First-principles data

orthorhombic CaCoNp₂N₄ (Cmcm, orthorhombic)
functional: DFT-r2SCAN
formation energy from the elements: -1.17 eV/atom

tetragonal MnPd₁₂Ag₃ (P4/mmm, tetragonal)
functional: DFT-r2SCAN
intraband plasma frequency: 5.44 eV
Fermi velocity v_F (rms): 4.32 ×10⁵ m/s
resistivity–mean free path product (ρλ): 9.32 ×10⁻¹⁶ Ω m²
minimum plasma energy ħω_p: 5.30 eV
max. plasma freq.: 5.51 eV
resistivity × MFP along the best axis: 9.16 ×10⁻¹⁶ Ω m²